First-principles data

* Ga₅InAs₆ (Pmm2, no. 25), applied [001]–[100] shear of +2.25%: GFN1-xTB (tight binding) E_strained − E_unstrained 1.235 meV atom⁻¹, shearing stress (τ) 0.745 GPa
* TiVSi₂ (Pmmm, no. 47): GGA-PBE V/N 13.8 Å^3/atom